Calculated properties

formula, symmetry, system, functional, remark, result
Pt2Cu, I4/mmm, "(001) surface, 11.2 Å film", SCAN+rVV10, -, vacuum work function 5.92 eV
Y5PtZn4, P4/mmm, "(101) surface, 10.4 Å film", HSEsol, doubtful: it includes the strain energy of another functional's geometry, surface energy 1.38 J/m^2
monoclinic Hf4TaNb2C7, "Cm, no. 8", -, PET-MAD-S 1.6 (machine-learned potential), -, G_Hill 172.2 GPa; Young's modulus (Voigt–Reuss–Hill average) 418.4 GPa; max. Γ phonon freq. (computed cell) 671.1 cm-1; ΔE_mix vs. C2/m Hf4Nb3C7 and C2/m Hf4Ta3C7 -2.352 meV atom⁻¹; ν_VRH 0.215; longitudinal sound speed in the polycrystalline material 6.375 km s⁻¹
1T-PtS2, -, "Si_S defect, 1/18 substitution", rVV10, -, calculated HOMO-LUMO gap 0.000 eV
orthorhombic TiTaRuCo, "Pmmm, no. 47", "Fe_Co defect, 1/8 substitution", hybrid DFT (HSE06), doubtful: it includes the strain energy of another functional's geometry, substitutional energy 0.99 eV
Sn2SSe3, Pmn21, "sheet, 1 layer", HSEsol, doubtful, E_vac − E_CBM 5.11 eV
orthorhombic AlVO4, "Cmcm, no. 63", -, DFT (PBEsol), -, volume per atom 10.8 Å^3/atom
rhombohedral Ir4Ni, "R-3m, no. 166", -, DFT (PBEsol), -, average DOS within approximately ±0.4 eV of the Fermi level 1.152 states/eV per atom
cubic TaOsSb, "F-43m, no. 216", -, DFT (r2SCAN), -, calculated minimum direct band gap 2.016 eV
LaRh2ZnSi, P4/nmm, "neutral Si vacancy, 30-atom cell", r2SCAN+rVV10+SOC, -, average DOS within approximately ±0.4 eV of the Fermi level 0.418 states/eV per atom
monoclinic NpNi2, "C2/m, no. 12", "La_Np defect, 1/12 substitution", DFT (LDA), -, average DOS within approximately ±0.4 eV of the Fermi level 1.922 states/eV per atom; spin polarization P close to the Fermi level 1.09 %; cell spin magnetic moment 3.61 μB; largest single-site spin moment (m_max) 2.902 μB
Ga3Al4P6As, Cm, "Pb substituting for Ga (site 1 of 3), 1 in 9", PET-OMat-S (machine-learned potential), -, substitutional energy 1.80 eV
Ruddlesden-Popper Ba2SnO4, "I4/mmm, no. 139", "Mo_Sn defect, 1/5 substitution", DFT (r2SCAN), -, cell spin magnetic moment 2 μB
tetragonal Ta8Cr, "I4/mmm, no. 139", "neutral V_Ta defect (14-fold site), 27-site supercell", hybrid DFT (HSE06), -, average DOS within approximately ±0.4 eV of the Fermi level 0.979 states/eV per atom
orthorhombic Bi3InS6, "Cmc2_1, no. 36", "P_S defect (site 1 of 4), 1/24 substitution", r2SCAN+D3(BJ), -, cell spin magnetic moment 1 μB; largest single-site spin moment (m_max) 0.416 μB
tetragonal Ti2Co2Pd, "P4/mbm, no. 127", -, DFT (r2SCAN), -, volume per atom 13.3 Å^3/atom